DFT results

Compound	Case	Functional	Remark	Result
bare (001) surface of C54-TiSi<sub>2</sub>	C atom (in C6H7; bonded to H and 2 C, and to Ti of the surface; one of 4 alike) of reacted Pt(MeCp)Me3 (split into C3H9Pt (on Si and Ti) and C6H7 (on Ti)), adsorption density 0.64 nm⁻²	r2SCAN+rVV10	the thin slab distorts; the surface is metastable, as it has a lower form; other products may be lower	bond distance R(C–H) 1.08 Å; C-C bond distance 1.41 Å; bond length between adsorbate C and surface Ti 2.40 Å; height relative to the topmost heavy atom of the surface before adsorption 2.5 Å
bare (10-10) face of AlN	C atom (in C2H6N; bonded to 3 H and N; one of 2 alike) of the adsorbed product of the step SiMe3(NMe2) → SiMe3* + NMe2*, adsorption density 1.08 nm⁻²	r2SCAN+rVV10	the product may have lower forms	bond distance R(C–H) 1.10 Å; bond distance R(C–N) 1.45 Å; height relative to the topmost heavy atom of the surface before adsorption 2.5 Å
pristine p(2×2)-reconstructed Si(100) with buckled dimers	C atom (bonded to 3 H and Al; one of 2 alike) of intact adsorbed AlMe2Cl, adsorption density 0.85 nm⁻²	r2SCAN+rVV10	partly dissociated, with a bond stretched by over 18%; at best metastable, as a reacted form is lower	bond distance R(C–H) 1.09 Å; bond distance R(C–Al) 1.95 Å; height relative to the topmost heavy atom of the surface before adsorption 3.1 Å
α-cristobalite SiO2(101) with 4.9 single silanols per nm²	C atom (in CH3; bonded to 3 H, and to Si of the surface) of reacted GaMe (split into GaHO (with OH from the slab, with no bond to the surface) and CH3 (on Si)), coverage 0.61 per nm²	r2SCAN+rVV10	other products may be lower	bond distance R(C–H) 1.09 Å; bond length between adsorbate C and surface Si 1.84 Å; height relative to the topmost heavy atom of the surface before adsorption 0.0 Å
Mo(110) surface with a 1/2 ML (2×1) oxygen overlayer in threefold sites	C atom (in C5H7O2; bonded to H and 2 C) of reacted acetylacetone (enol) (split into C5H7O2 (on Mo) and H (on Mo)), adsorption density 0.89 nm⁻²	r2SCAN+rVV10	other products may be lower	bond distance R(C–H) 1.08 Å; C-C bond distance 1.39 Å; height relative to the topmost heavy atom of the surface before adsorption 2.4 Å
bare W(110)	C atom (in C8H23N4Zr; bonded to 3 H and N; one of 7 alike) of reacted Zr(NMe2)4 (split into C8H23N4Zr (on W) and H (on W)), coverage 0.88 per nm²	r2SCAN+rVV10	other products may be lower	bond distance R(C–H) 1.10 Å; bond distance R(C–N) 1.47 Å; height relative to the topmost heavy atom of the surface before adsorption 3.0 Å
clean monoclinic HfO<sub>2</sub>(001) slab	C atom (bonded to H and 2 C; one of 3 alike) of intact adsorbed pyridine, adsorption density 0.95 nm⁻²	r2SCAN+rVV10	the surface is metastable, as it has a lower form; a bond of the surface opens	bond distance R(C–H) 1.08 Å; shortest C–C bond length 1.38 Å; maximum C–C bond length 1.39 Å; height relative to the topmost heavy atom of the surface before adsorption 2.8 Å
clean NiSi(010) (Pnma setting, b the shortest axis)	C atom (in C4H10AlO; bonded to 3 H and Al) of reacted AlMe2(OiPr) (split into C4H10AlO (on Ni and Si) and CH3 (on Si)), adsorption density 0.44 nm⁻²	r2SCAN+rVV10	the thin slab distorts; the surface is metastable, as it has a lower form; other products may be lower	bond distance R(C–H) 1.09 Å; bond distance R(C–Al) 1.97 Å; height relative to the topmost heavy atom of the surface before adsorption 3.3 Å
O-covered Ir(111) (0.25 ML, fcc sites, 2×2)	C atom (bonded to H, 2 C and Hf; one of 5 alike) of intact adsorbed HfCp(NMe2)3, adsorption density 0.98 nm⁻²	r2SCAN+rVV10	-	bond distance R(C–H) 1.08 Å; shortest C–C bond length 1.41 Å; maximum C–C bond length 1.42 Å; bond distance R(C–Hf) 2.52 Å; height relative to the topmost heavy atom of the surface before adsorption 3.3 Å
Si<sub>0.5</sub>Ge<sub>0.5</sub>(100)-2×1 with 1 ML of H (one on every dimer atom)	C atom (in C5H9O2; bonded to H, O and 2 C) of reacted acetylacetone (enol) (turned into C5H9O2 (with H from the slab, on Si)), adsorption density 0.82 nm⁻²	r2SCAN+rVV10	one random arrangement of the alloy; other products may be lower	bond distance R(C–H) 1.10 Å; bond distance R(C–O) 1.46 Å; shortest C–C bond length 1.50 Å; maximum C–C bond length 1.52 Å; height relative to the topmost heavy atom of the surface before adsorption 1.8 Å
bare (100) face of TiN	C atom (bonded to H, 2 C and Zr; one of 5 alike) of intact adsorbed ZrCp(NMe2)3, adsorption density 0.86 nm⁻²	r2SCAN+rVV10	-	bond distance R(C–H) 1.08 Å; shortest C–C bond length 1.40 Å; maximum C–C bond length 1.42 Å; bond distance R(C–Zr) 2.66 Å; height relative to the topmost heavy atom of the surface before adsorption 5.0 Å
surface-hydroxylated m-ZrO<sub>2</sub>(-111) (4.5 OH_br/nm²)	C atom (in C6H13S; bonded to 2 H, C and S) of reacted HexSH (split into C6H13S (on Zr) and H (on O)), adsorption density 0.75 nm⁻²	r2SCAN+rVV10	other products may be lower	bond distance R(C–H) 1.09 Å; C-C bond distance 1.53 Å; bond distance R(C–S) 1.83 Å; height relative to the topmost heavy atom of the surface before adsorption 2.3 Å
gaseous methoxo(methyl)bis(methylcyclopentadienyl)hafnium (Hf(MeCp)2Me(OMe))	C atom (bonded to H, 2 C and Hf; C-C 1.42 Å, C-Hf 2.50 Å; one of 4 alike), isolated molecule	r2SCAN+rVV10	-	bond distance R(C–H) 1.08 Å
bare Co(0001)	C atom (in C7H10Pt; bonded to H and 2 C, and to 2 Co of the surface) of reacted Pt(MeCp)Me3 (split into C7H10Pt (on Co) and 2 × CH3 (on Co)), coverage 1.19 per nm²	r2SCAN+rVV10	other products may be lower	bond distance R(C–H) 1.13 Å; shortest C–C bond length 1.47 Å; maximum C–C bond length 1.48 Å; length of the shortest bond from carbon to surface cobalt 2.15 Å; longest C–Co(surf) bond length 2.23 Å; height relative to the topmost heavy atom of the surface before adsorption 2.0 Å
gaseous tetraethoxysilane (Si(OEt)4)	C atom (bonded to 2 H, O and C; one of 4 alike), one molecule in free space	r2SCAN+rVV10	-	bond distance R(C–H) 1.09 Å; bond distance R(C–O) 1.43 Å; C-C bond distance 1.51 Å
bare α-Al2O3(0001)	C atom (bonded to H and 2 C, and to Al of the surface) of intact adsorbed benzene, coverage 0.73 per nm²	r2SCAN+rVV10	-	bond distance R(C–H) 1.09 Å; C-C bond distance 1.40 Å; bond length between adsorbate C and surface Al 2.28 Å; height relative to the topmost heavy atom of the surface before adsorption 2.6 Å